{"formula": "amorphous HfO2 with 6.7 OH/nm²", "case": "inhibitor layer of (dimethylamino)dimethyl(octyl)silane (bound by SiMe2(nOct)(NMe2) + H* → SiC10H23* + C2H7N), 1.19 nm² supercell", "xc": "optB88-vdW//r2SCAN+rVV10", "remark": "r2SCAN+rVV10 missed its lab check on layers' densities and losses; one patch of a glass that a learned potential made; sensitive to the site; this layer may not form", "reaction energy per added molecule (from 0 to 0.8 per nm²) [eV]": -1.95}
{"formula": "clean (100)-oriented TiN surface", "case": "inhibitor layer of iodoethane (bound by EtI → C2H5* + I*), 1.78 nm² supercell", "xc": "RPBE//r2SCAN+rVV10", "remark": "r2SCAN+rVV10 missed its lab check on layers' densities and losses; its electronic state is in doubt", "reaction energy per added molecule (from 0 to 0.6 per nm²) [eV]": -1.00}
{"formula": "clean ruthenium (10-10) surface", "case": "inhibitor layer of aniline (bound by aniline → C6H6N* + ½ H2), 0.92 nm² supercell", "xc": "RPBE//r2SCAN+rVV10", "remark": "r2SCAN+rVV10 missed its lab check on layers' densities and losses; its electronic state is in doubt; this form may be reached only by further steps", "reaction energy per added molecule (from 0 to 1.1 per nm²) [eV]": -0.94}